DFT results

r2SCAN predicts that Co$_2$InTi$_2$ (Immm) has a principal EFG component V$_{zz}$ at the Ti site of -1.65 ×10²¹ V/m², a (V$_{xx}$ − V$_{yy}$)/V$_{zz}$ at the Ti site of 0.59, a Ti quadrupolar coupling magnitude of 9.86 MHz, a highest nuclear quadrupole resonance frequency of titanium of 2.03 MHz, a principal EFG component V$_{zz}$ at the Co site of 1.96 ×10²¹ V/m² and a (V$_{xx}$ − V$_{yy}$)/V$_{zz}$ at the Co site of 0.56. r2SCAN predicts that Ca$_{10}$F$_2$O$_{24}$S$_3$Si$_3$ (P$\bar{6}$) has an electron density-of-states effective mass of 0.54 m₀, a N$_C$ (300 K) of 1e+19 cm⁻³, an E$_{CB2}$ − E$_{CB1}$ of 0.72 eV, a m$_h$ of 17 m₀, a valence band DOS mass of 12 m₀ and a N$_v$ at 300 K of 1.1e+21 cm⁻³.